DFT results

We ran r²SCAN on LaLiO4Ti (P4/nmm, #129) (remark: without LO-TO splitting) and found that its top optical phonon is 856 cm⁻¹.
We ran r2SCAN with independent particles and HSE06's gap, where absorption reaches 1 per μm on CaP2Zn2 (P-3m1, #164) (gap: HSE06, wavelength: 589, thickness: 500) (remark: by direct transitions alone, 1.10 eV above the indirect gap) and found that its photon energy at which absorption reaches 1 per μm is 2.62 eV.
We ran PBEsol, quasi-harmonic to first order on LaP2Tc2 (I4/mmm, #139) and found that its mean linear thermal expansion at 300 K by PBEsol is 8.8 10⁻⁶/K, its mean linear thermal expansion from 300 to 1000 K by PBEsol is 9.4 10⁻⁶/K and its mean Grüneisen parameter at 300 K by PBEsol is 1.36.
When BaPdSb (P-6m2, #187) is calculated with r²SCAN, the net moment is 0.00 μB per atom.
When lithium trifluoroberyllate (LiBeF3) (R3c, #161) is calculated with r2SCAN+rVV10 (remark: without LO-TO splitting), the top optical phonon is 956 cm⁻¹.
When bismuth oxyfluoride (BiOF) (Pbcm, #57) is calculated with r²SCAN, the energy of formation is -1.95 eV per atom.
When PrMgCu2 (P63/mmc) is calculated with a learned potential, Reuss's bound at 300 K, on a structure that the potential relaxed and DFT didn't, the Reuss bulk modulus at 300 K by a learned potential is 63.4 GPa.
We ran HSE on CuPS4Zn (I-4, #82) and found that its energy of formation is -0.49 eV per atom.
We ran PBEsol, Reuss's bound at 300 K on Yb2TlGe2 (P4/mbm) and found that its Reuss bulk modulus at 300 K by PBEsol is 49 GPa.
We ran r²SCAN on Li9Y (P4/nmm) (remark: the magnetic order is undecided) and found that its largest atomic moment is 0.33 μB, its magnetisation is 0.03 T, its size of the spin polarisation at Fermi level is 4 % and its lead of parallel spins over the best other order is 1 meV per magnetic atom.
When O5Sc2Zr (P-1, #2) is calculated with LDA (remark: without LO-TO splitting), the top optical phonon is 728 cm⁻¹.
We ran r2SCAN+rVV10 on H5La2 (R-3m, #166) and found that its spin polarisation of the current, negative for the minority spin is 0.0 %, its root-mean-square Fermi velocity is 4.79 10⁵ m/s, its lowest plasma frequency of any direction is 2.27 eV, its resistivity times mean free path is 29.7 10⁻¹⁶ Ω m², its resistivity times mean free path, along the best axis is 25.2 10⁻¹⁶ Ω m² and its resistivity times mean free path, along the worst axis is 45.7 10⁻¹⁶ Ω m².